Computed values

Q: What does r2SCAN+rVV10 shifted to the HSE06 gap give for Sc2H2BrCl3 in P3m1, No. 156?
A: The onset of direct absorption at 1 per μm is 3.93 eV, the computed onset above band gap is 0.01 eV, the onset of direct absorption at 10 per μm is 4.19 eV, the direct absorption at 589 nm is 0.00 per μm and the efficiency of an ideal solar cell 0.5 μm thick by direct absorption is 0.1 %.